## Ag1 Br4 Mn1 in C2/m
r²SCAN+U+rVV10 results
nearest neighbours (Mn–Br): 2.62 Å
nearest neighbours (Ag–Br): 2.65 Å

## La$_2$Y$_3$Au$_2$ in C2/m, monoclinic
r2SCAN results
nearest neighbours (Y–Au): 2.96 Å
nearest neighbours (La–Au): 3.22 Å

## C18H14BrN in P1
r²SCAN+rVV10 results
nearest neighbours (C–H): 1.08 Å
nearest neighbours (C–N): 1.16 Å
nearest neighbours (C–C): 1.34 Å
nearest neighbours (C–Br): 1.90 Å

## Zr2CoAu in Amm2
r2SCAN results
nearest neighbours (Zr–Co): 2.65 Å
nearest neighbours (Co–Au): 2.80 Å

## Tl$_3$Er$_2$TmS$_6$ in C2/m, monoclinic
r²SCAN+rVV10 results
nearest neighbours (Tm–S): 2.70 Å
nearest neighbours (Er–S): 2.71 Å
nearest neighbours (Tl–S): 3.20 Å

## Pd$_4$In$_3$Ga$_4$ in Immm, orthorhombic
r2SCAN results
nearest neighbours (Pd–Ga): 2.57 Å
nearest neighbours (Pd–In): 2.73 Å

## TlSr$_2$MnCl$_8$ in P2/m, monoclinic
r²SCAN+U+rVV10 results
nearest neighbours (Mn–Cl): 2.31 Å
nearest neighbours (Sr–Cl): 2.85 Å
nearest neighbours (Tl–Cl): 3.00 Å

## MgBr$_2$·9H$_2$O in C2/c, monoclinic
r²SCAN+rVV10 results
nearest neighbours (O–H): 0.97 Å
nearest neighbours (Mg–O): 2.02 Å
nearest neighbours (H–Br): 2.27 Å

## RhPdPt14 in Amm2
r2SCAN results
nearest neighbours (Pt–Pt): 2.75 Å
nearest neighbours (Rh–Pd): 2.76 Å
nearest neighbours (Rh–Pt): 2.76 Å

## CsKFe2I8 in C2/m
r²SCAN+U+rVV10 results
nearest neighbours (Fe–I): 2.55 Å
nearest neighbours (K–I): 3.60 Å
nearest neighbours (Cs–I): 3.80 Å

## NaSrI$_3$ in P-6, hexagonal
r²SCAN+rVV10 results
nearest neighbours (Na–I): 3.27 Å
nearest neighbours (Sr–I): 3.29 Å

## Ru$_2$Re(NH$_3$)$_{10}$Cl$_{10}$ in C2/m, monoclinic
r²SCAN+rVV10 results
nearest neighbours (N–H): 1.02 Å
nearest neighbours (Ru–N): 2.10 Å
nearest neighbours (H–Cl): 2.16 Å
nearest neighbours (Ru–Cl): 2.33 Å
nearest neighbours (Re–Cl): 2.35 Å

## Sr$_2$Ag$_7$Al$_3$ in P2/m, monoclinic
r2SCAN results
nearest neighbours (Ag–Al): 2.69 Å
nearest neighbours (Sr–Ag): 3.22 Å

## TaNb5Sb2 in P-4m2
r2SCAN results
nearest neighbours (Nb–Nb): 2.63 Å
nearest neighbours (Ta–Nb): 2.64 Å
nearest neighbours (Nb–Sb): 2.95 Å

## Zr$_3$Ti$_3$Ge$_2$P in P-62m, hexagonal
r2SCAN results
nearest neighbours (Ti–P): 2.51 Å
nearest neighbours (Ti–Ge): 2.71 Å
nearest neighbours (Zr–P): 2.79 Å

## NaCuH$_3$ in P-1, triclinic
r2SCAN results
nearest neighbours (H–H): 0.75 Å
nearest neighbours (Cu–H): 1.64 Å
nearest neighbours (Na–H): 2.34 Å